Calculated properties

full-Heusler TiRu2Si, +1% uniaxial strain along [110] by optB88-vdW -> volume 13.7 Å³/atom
FeSe in P63/mmc, No. 194 by DFT (LDA) (remark: not the ground state) -> density of states within about 0.2 eV of the Fermi level 1.222 states/eV per atom, mean Fermi velocity 3.091 10⁵ m/s, spin polarisation near the Fermi level -46.95 %, largest spin moment on one atom 2.200 μB
Cr5Fe3 in Cmmm, No. 65 by MEAM (force field) -> bulk modulus 195 GPa
Nb8Ag in I4/mmm, No. 139 by HISS -> theoretical band gap 0.00 eV
Sn4Ta4TeSe3 in I4mm, No. 107 by HSE06+D3(BJ) -> density of states within about 0.4 eV of the Fermi level 0.386 states/eV per atom
Zr4CuIn3 in P4/mmm, No. 123 by SevenNet-0 (machine-learned potential) (remark: without LO-TO splitting) -> highest zone-center phonon frequency 166 cm-1
BeHg3SeTe3 in Amm2, No. 38, at 3 GPa by B3PW91 -> theoretical band gap 1.00 eV
In2Ga3Al3P8 in P3m1, No. 156 by evGW0@r2SCAN -> theoretical smallest direct gap 2.167 eV
MnIr2Sn in Fm-3m by DFT (LDA) -> theoretical band gap 0.00 eV
Fe2CuAlC in P4/mmm, No. 123 by DFT-r2SCAN -> density of states within about 0.2 eV of the Fermi level 0.363 states/eV per atom, spin polarisation near the Fermi level -38.68 %, largest spin moment on one atom 2.078 μB
Y2CuAgSe4 in Pm, No. 6, -1.2% biaxial strain in the (001) plane by DFT-r2SCAN -> hole mass (harmonic mean over directions) 0.492 m_e, energy relative to the unstrained cell 2.449 meV/atom, mean in-plane stress, positive in tension -1.293 GPa
BeHgCdS3 in Imm2, No. 44 by DFT-PBEsol -> onset of strong absorption (10 per μm) 2.294 eV, reflectance at 589 nm 26.45 %, refractive index at 589 nm 3.085, extinction coefficient at 589 nm 0.300, refractive index at 193 nm 2.391, extinction coefficient at 193 nm 1.924